First-principles data

PET-OMAD-S+D3(BJ) (machine-learned potential) gives KMgScN2 [No. 115] an E_form of -0.95 eV/atom.
DFT-PBE predicts that cubic perovskite PbSnO3 [Pm-3m] (started as Pmmm) has an E_form of -1.21 eV/atom.
DFT-PBE gives SmPd2Zn2 [No. 139] an E_form of -0.55 eV/atom.
DFT-PBEsol gives Zn2SSe [No. 121] an E_form of -0.73 eV/atom.
rev-vdW-DF2 gives NbSbI [No. 187] an E_form of -0.20 eV/atom.
DFT-PBEsol gives In4Al2P3Sb2As [No. 8] an E_form of -0.21 eV/atom.
In the lab, GeO2 (phase not stated) shows a formation enthalpy of -580 kJ/mol (298 K). DFT-r2SCAN gives β-quartz GeO2 [No. 180] (remark: doubtful: it includes the strain energy of another functional's geometry) an E_form of -1.66 eV/atom.
PET-OMat-S (machine-learned potential) predicts that HfNbC2 [No. 123] has an E_form of -0.78 eV/atom.
DFT-PBE predicts that CoZnSn8 [No. 21] has an E_form of 0.01 eV/atom.
r2SCAN+rVV10 gives TiCoCu [Imma] (remark: doubtful: it includes the strain energy of another functional's geometry) an E_form of -0.06 eV/atom.
DFT-PBE gives Pb2InNbO6 [No. 38] an E_form of -1.76 eV/atom.
DFT-r2SCAN gives Na3TaS4 [No. 217] an E_form of -1.33 eV/atom.